{"compound": "Rb2Mg2AsSb", "space_group": "P4mm", "method": "HSE06", "calculated smallest direct gap [eV]": 1.760}
{"compound": "rhombohedral BiScSb2S6", "space_group": "No. 160", "method": "r²SCAN+D3(BJ)-ATM", "calculated smallest direct gap [eV]": 1.075}